First-principles data

r²SCAN run on Mg3Zn2CdO6 (P31m), (10-10)-oriented surface, thickness t = 5.0 Å finished: surface energy = 1.32 J/m2
LAK run on rock-salt SrSe, (110)-oriented surface, thickness t = 6.6 Å (remark: doubtful: it includes the strain energy of another functional's geometry) finished: surface energy = 0.88 J/m2
MACE-MPA-0 (machine-learned potential) run on Cs2TeI6 (Fm-3m), (111)-oriented surface, thickness t = 20.1 Å finished: surface energy = 0.04 J/m2
PBE+D3 run on Hg2ZnTe3 (Imm2), (010)-oriented surface, thickness t = 6.9 Å finished: surface energy = 0.29 J/m2